HSE06 hybrid DFT predicts that a Ca-for-Hf substitution next to a Lu-for-Hf substitution (CaHf–LuHf) in monoclinic hafnium(IV) oxide (remark: the host may rearrange around Ca_Hf–Lu_Hf(+1); the host may rearrange around Ca_Hf(0)) has a complex binding energy for Ca_Hf (q = 0) + Lu_Hf (q = +1) → (Ca_Hf–Lu_Hf) (q = +1) (positive = bound) of 0.87 eV.